With r2SCAN, we obtain for a (0001)-oriented Au2 B4 Ta1 Ti2 surface (space group P-3m1) (remark: on (0001), O next to Au, H to Au and Ti) a DFT-r2SCAN energy of side-by-side H2O dissociation products of 0.82 eV.

Calculations on a (20-1)-oriented Al7 F1 Mn1 Nb8 O31 surface (space group Pm) with r2SCAN (remark: may be polar) yield a surface formation energy of 1.19 J m⁻².

With r2SCAN+D4, we obtain for LiC6H4O3N·H2O (space group P21/c) a theoretical density of 1.60 g/cm^3 and an energy above the convex hull of competing phases of 257 meV/atom.

Calculations on S4 Se3 Ta17 (space group C2/m) with r2SCAN yield a V/N of 18.1 Å³ per atom.

With r2SCAN, we obtain for O4 Rh1 Ta1 (space group Pna21) a V/N of 11.0 Å³ per atom.

Calculations on the (012) surface of YTaN2 (space group Pnma) with r2SCAN yield a work function φ of 2.77 eV.

With HSEsol, we obtain for Sc(SH)S (space group I41md) a magnetic moment of 0.00 μ_B/atom.

Calculations on Ca2 O5 Sc2 (space group Pnma) with r2SCAN+rVV10 yield a V/N of 13.5 Å³ per atom.

With r2SCAN, we obtain for Bi2 Nd5 Ni1 (space group Pbam) a compression modulus of 52 GPa.

Calculations on Cs1 Ge2 Pd1 Pt1 (space group F222) with r2SCAN yield a calculated VBM–CBM gap of 0.00 eV.

Calculations on Ca3Al2Ge3O12 garnet with PBEsol yield a theoretical density of 4.37 g/cm^3 and an energy above the convex hull of competing phases of -46 meV/atom. Measurements on Ca3Al2Ge3O12 (Ia-3d) find a density of 4.37 g/cm³ (garnet, powder, buoyancy in n-octane).

Calculations on B3 Cu1 O5 (space group P212121) with derived from HSE06, and from the study of self-trapping (r2SCAN, with the carrier's self-interaction removed), with any spin-orbit correction yield a calculated conduction band minimum relative to the small hole polaron level, with any spin-orbit correction to Eg of 2.51 eV.

Calculations on Au2 Hg2 Pd4 Sb1 (space group Cmmm) with r2SCAN yield a magnetic moment of 0.00 μ_B/atom.

Calculations on Hg3 Se1 Te2 (space group C2) with r2SCAN+rVV10 yield a shear modulus of elasticity of 14 GPa and an elastic modulus of 34 GPa.

Calculations on Bi4 Nb10 O36 Tc1 Te1 (space group P1) with r2SCAN yield a magnetic moment of 0.00 μ_B/atom.

Calculations on CaPb2WO6 (space group P21/c) with HSE06 yield a calculated minimum direct band gap of 3.07 eV.

With r2SCAN+U, we obtain for Ca1 Fe1 Mo1 O24 P6 Sb2 (space group R3) a magnetic moment of 0.06 μ_B/atom.

With PET-MAD corrected by r2SCAN, by classical dynamics, we obtain for Cu3 S3 Y1 (space group R-3) (element: Cu, temperature: 600, vacancies: 4) a log10 of the Cu tracer diffusion coefficient (or its upper bound) at 600 K with 4% Cu vacancies, from MD with a DFT-corrected potential of -6.84 cm²/s and a log σ_ion (or upper bound) for Cu from DFT-corrected MLIP MD at T = 600 K and 4% Cu-site vacancy concentration of -1.79 S/cm.

Calculations on Ba4LaIn2SnO10 (space group P4/mmm) with r2SCAN yield a theoretical density of 6.59 g/cm^3, an energy above the convex hull of competing phases of 58 meV/atom, a cohesive energy of the solid of 5.23 eV/atom and a D(EF) of 0.08 per eV per atom.

Calculations on a (10-12)-oriented As3 Sc5 Se2 surface (space group P-3m1) with r2SCAN (remark: on (10−12), N next to Sc, H to As and Sc) yield an Ea(NH3* dissociation, r2SCAN) of 0.97 eV, a NH3 dissociation TS energy (r2SCAN) of -0.22 eV and a DFT-r2SCAN energy of side-by-side NH3 dissociation products of -0.86 eV.

Calculations on Ga1 Ge2 Lu3 Mg2 O12 (space group P1) with r2SCAN yield an E_form of -2.85 eV/atom.

Calculations on BiAsO3 (space group P21/c) with r2SCAN+rVV10 yield a magnetic moment of 0.00 μ_B/atom.

With HSE06, we obtain for Fe7 In1 S32 Sc15 Sr1 (space group Cm) a calculated VBM–CBM gap of 2.16 eV.

With r2SCAN+rVV10, we obtain for In3 Sc1 Se6 (space group R3) a hydrogenic donor binding energy of 3.3 meV, an aB* of a hydrogen-like donor of 96.5 angstrom and a static dielectric constant for point-charge screening of 22.7.

Calculations on Ba2 O13 Sr3 V3 (space group P-3) with r2SCAN+U yield a magnetic moment of 0.00 μ_B/atom.

Calculations on a (101)-oriented Li1 Os4 Ta3 surface (space group I4/mmm) with r2SCAN yield a surface formation energy of 3.21 J m⁻².

With r2SCAN, we obtain for Ba5 F2 Nb16 O23 (space group I4/mmm) a magnetic moment of 0.00 μ_B/atom.

With HSE06, we obtain for β-uranyl hydroxide a calculated minimum direct band gap of 4.74 eV.

Calculations on Ge1 Ni1 Sm1 (space group Pnma) with r2SCAN yield an E_form of -0.78 eV/atom.

Calculations on inverse spinel nickel aluminum oxide (space group Imma) with r2SCAN yield a magnetic moment of 0.00 μ_B/atom.

With r2SCAN, we obtain for a (010)-oriented Mo1 Nb1 O4 surface (space group Pbcn) a surface formation energy of 1.97 J m⁻².

With r2SCAN, we obtain for Dy4 O5 S1 (space group P2/m) (remark: no self-trapped carrier was found) an energy gain upon hole self-trapping of 0.00 eV.